Simulation summary

Q: What does PBE give for defect chalcopyrite Al2CdTe4 in I-4, No. 82?
A: The static dielectric constant is 11.

Q: What does PBE give for tetragonal ZnMgSe2 in P-4m2, No. 115?
A: The static dielectric constant is 9.

Q: What does PBEsol give for Mg2CdZnSO3 in Pm (remark: doubtful)?
A: The static dielectric constant is 9.

As measured, AlAs (F-43m) has a static permittivity of 10.06 (300 K).
Q: What does PBE give for zinc-blende AlAs?
A: The static dielectric constant is 12.